{"formula": "Au3AlRh2S6", "sg": "C2/m", "xc": "PET-OMAD-S (machine-learned potential)", "bulk modulus [GPa]": 99}
{"formula": "CaFe2Al3", "sg": "P4/mmm", "xc": "DFT (PBEsol)", "remark": "doubtful: it relaxed to a cell whose proportions differ from the given one's by over 8%", "bulk modulus [GPa]": 104}